Calculated properties

r2SCAN meta-GGA gives Sm3WO6(BO3) (P6_3, no. 173) a Sm 5d PDOS per atom integrated over occupied states of 1.1, a centroid of the occupied Sm 5d PDOS (E_VBM = 0) of -2.59 eV, a W 5d PDOS per atom integrated over occupied states of 3.0, a centroid of the occupied W 5d PDOS (E_VBM = 0) of -4.02 eV, a B 2p PDOS per atom integrated over occupied states of 1.0 and a centroid of the occupied B 2p PDOS (E_VBM = 0) of -4.21 eV.
r2SCAN meta-GGA gives MgAg4Al2 (R-3m, no. 166) an imaginary part of the interband dielectric function at 3 eV of 8.9 and an imaginary part of the interband dielectric function at 5 eV of 2.9.
r2SCAN meta-GGA gives Hf5Rh4Cu (P4/mmm) a ħω_p (intraband, unscreened) of 5.26 eV, a minimum unscreened plasma energy over polarizations of 3.14 eV, a lowest plasmon frequency of 12.33 eV, a plasmonic quality factor −ε1/ε2 at 633 nm of 0.71, a solar absorptivity of the opaque material of 38 % and a luminous transmittance T_lum for a 10 nm thin film of 46 %.
r2SCAN+rVV10 gives SbSe2 (Cmcm) a mean imaginary part of the interband dielectric function from 800 to 2500 nm of 32.
r2SCAN meta-GGA predicts that La2ScPd3Ga4 (P-4m2, no. 115) has an EFG Vzz (La) of 9.62 ×10²¹ V/m², an EFG asymmetry parameter η at the La site of 0.77, a magnitude of CQ(La) of 47.9 MHz, a highest NQR transition frequency for La of 9.62 MHz, an EFG Vzz (Sc) of -0.28 ×10²¹ V/m² and an EFG asymmetry parameter η at the Sc site of 0.00.
r2SCAN with spin–orbit coupling gives C18H16N2O4 (P-1, no. 2) a valence-band spin-splitting energy of 0.00 meV, a spin-splitting parameter α of the valence band of 0.00 eV Å, a conduction band spin-splitting energy of 0.00 meV and a conduction-band spin-splitting constant α of 0.00 eV Å.
r2SCAN+rVV10 predicts that Sr2InS4 (P-1, no. 2) has a stiffness matrix element C45 of 0.8 GPa, a stiffness matrix element C46 of 0.1 GPa and a stiffness matrix element C56 of -1.4 GPa.
r2SCAN meta-GGA predicts that W3BC (Cmcm, no. 63) has a real relative permittivity (n² − k²) at 633 nm of -1.8 and an imaginary dielectric function ε2(633 nm) of 25.
r2SCAN meta-GGA predicts that MoIr2Zn (P4/mmm, no. 123) has an average volume per atom of 14 Å³/atom.
r2SCAN meta-GGA gives Ni2Pt6Ge (C2/m) a Ni 3d PDOS per atom integrated over occupied states of 8.7, a normalized first moment of the occupied Ni 3d projected density of states about EF of -2.11 eV, a Pt 5d PDOS per atom integrated over occupied states of 9.0, a normalized first moment of the occupied Pt 5d projected density of states about EF of -3.66 eV, a Ge 4s PDOS per atom integrated over occupied states of 1.4 and a normalized first moment of the occupied Ge 4s projected density of states about EF of -10.04 eV.
r2SCAN+rVV10 gives ordered CdTe0.75Se0.25 (P-43m, no. 215) a rigidity modulus of 13.6 GPa, a Young's modulus E of 37.2 GPa, a Poisson's ratio σ of 0.36, a ρ of 5.74 g/cm³, a bulk modulus (K) of 45.1 GPa and a universal elastic anisotropy (AU) of 1.0.
r2SCAN meta-GGA gives SrAg2InSn (Imm2, no. 44) (remark: metallic, and in good metals electrons carry most of the heat) a Pugh ratio (K/G) of 3.26, a longitudinal wave velocity of 3.30 km s⁻¹, a transverse elastic wave velocity vt of 1.54 km s⁻¹, an average acoustic velocity of 1.73 km s⁻¹, a Debye temperature of 175 K and a theoretical minimum κL of 0.41 W/(m K).